Simulation summary

Compound & Functional & Valence band discontinuity ΔE$_v$ (positive if higher in the film) [eV] & Conduction band discontinuity ΔE$_c$ (positive if higher in the film) [eV] & measured \\
\hline
Fm-3m KH(100) on I4/mmm BaO2(001) & r²SCAN+rVV10 with HSE06 band edges & 0.305 & 0.955 & - \\
Ge(111) with a BeO(10$\bar{1}$0) overlayer, lattice match 2 & r²SCAN+rVV10 with HSE06 band edges & -4.54 & 4.39 & - \\
hexagonal GaN(10$\bar{1}$0) with an AlN(10$\bar{1}$0) overlayer & r²SCAN+rVV10 with HSE06 band edges & -0.850 & 1.59 & the interface of AlN with GaN: valence band offset = 0.7 eV (GaN's edge is the higher), conduction band offset = 1.75 eV (in size, approximate value) \\
CdGeAs$_2$(101) with a Ba$_2$In$_2$O$_5$(100) overlayer & r²SCAN+rVV10 with HSE06 band edges & -0.709 & 1.02 & - \\
orthorhombic BaTiO$_3$(010) with a MgAl$_2$O$_4$(110) overlayer, lattice match 2 & r²SCAN+rVV10 with HSE06 band edges & -0.553 & 3.20 & - \\
MgF$_2$(100) with a NaMgF$_3$(001) overlayer & r²SCAN+rVV10 with HSE06 band edges & -0.0811 & -0.103 & - \\
I41/amd YPO4(110) on 4H SiC(10-10) & r²SCAN+rVV10 with HSE06 band edges & -3.48 & 1.25 & - \\
ScN(100) with an AlN(10$\bar{1}$0) overlayer & r²SCAN+rVV10 with HSE06 band edges & -1.65 & 3.07 & - \\